First-principles data

Calculations on hexagonal Ti₄GaSiC₂ in P6̄m2 with vdW-DF-C09 (remark: doubtful: it includes the strain energy of another functional's geometry) yield a formation energy of -0.90 eV/atom.
With PET-OMAD-S (machine-learned potential), we obtain for trigonal PdRh₂Al₃ intermetallic in P3̄m1 a highest zone-centre vibration of the computed cell of 308.4 cm⁻¹.
Calculations on orthorhombic CsCoS₂ (cesium cobalt sulfide) in Immm ([001] axis strained uniaxially by -3.6%) with hybrid DFT (HSE06) (remark: doubtful) yield a theoretical band gap of 0.99 eV.
Calculations on tetragonal SnSi₆C₇ in I4̄m2 with rev-vdW-DF2 (remark: doubtful: it includes the strain energy of another functional's geometry) yield a formation energy of -0.08 eV/atom.
With r2SCAN-L, we obtain for trigonal PdAuIn₂ intermetallic in P3̄m1 (-1.5% (0001) biaxial strain) a density of states within about 0.2 eV of the Fermi level of 0.488 states/eV per atom, a mean Fermi velocity of 8.145 10⁵ m/s, an energy relative to the unstrained cell of 3.255 meV/atom and a mean in-plane stress, positive in tension of -1.534 GPa.
Calculations on tetragonal Al₇PSb₆ in I4̄m2 with hybrid DFT (HSE06) yield a theoretical band gap of 1.48 eV.
Calculations on HfSeTe in P63mc with r2SCAN+D3(BJ) yield a lowest optical phonon at the zone centre (negative if imaginary) of 14.61 cm⁻¹.
With DFT (r2SCAN), we obtain for trigonal NbTi₃Sb₂P₂ in P3m1 ([0001] axis strained uniaxially by +1.5%) a mean transverse strain of -0.505 %.